| Compound | Symmetry | System | Theory | Remark | Binding energy Eb between the vacancy and the P interstitial (zero-point vibrations omitted, positive if binding is favourable) [eV] | Energy released when the vacancy captures an interstitial P atom (positive if exothermic, with r²SCAN zero-point correction) [eV] |
|---|---|---|---|---|---|---|
| IrO2 | P42/mnm | P trapped at a vacancy of O, P next to 3 Ir and 1 O | r2SCAN+rVV10 on rescaled r2SCAN geometries | not checked against measurements | 2.61 | 2.63 |